Calculated properties

At the DFT-HSE06 level, Sr3CdSb2O9 (P-3m1) shows a calculated Eg^dir of 2.475 eV.
At the DD-r2SCANH level, Mg2LiAlTe4 (I-42m) shows a calculated Eg^dir of 3.816 eV.
According to vdW-DF-cx, MgCdSe2 (Amm2) (+0.5% biaxial strain in the (100) plane) has a calculated Eg^dir of 1.467 eV.
According to DFT-HSE06, Pb3GeO5 (P-43m) has a calculated Eg^dir of 2.653 eV and a directional harmonic mean hole mass ⟨1/mh*⟩⁻¹ of 0.660 m0.
According to DFT-PBEsol, Cs2Na3Br5 (C2/m) (on the lattice of Rb2Na3Br5) has a calculated Eg^dir of 4.095 eV.
At the DFT-r2SCAN level, SnPt2O6 (C2/m) shows a calculated Eg^dir of 2.167 eV.
At the GW (G₀W₀@r2SCAN) level, SnHg3S4 (P-43m) (+1% biaxial strain in the (001) plane) shows a calculated Eg^dir of 1.596 eV.
According to DD-RSH-CAM, C2H8ClNOGe (P-1) has a calculated Eg^dir of 8.057 eV.
At the GW (G₀W₀@HSE06) level, In3Ga2As2Sb3 (C2) shows a calculated Eg^dir of 0.592 eV.
At the DFT-PBEsol level, cinnabar CdTe (P3_121) (+3% shear strain between [11-20] and [1-100]) (remark: doubtful: the gap is so narrow that the bands may be crossed or inverted) shows a calculated Eg^dir of 0.200 eV. Experiment gives unstrained CdTe (zinc blende, F-43m) a band gap of 1.5 eV.
According to HSE06+D3(BJ), C5H8F4N2O (C2/c) (+0.75% biaxial strain in the (001) plane) has a calculated Eg^dir of 6.438 eV.
At the B3PW91 level, PtS2Cl6 (P-1) (at 2 GPa) shows a calculated Eg^dir of 3.381 eV.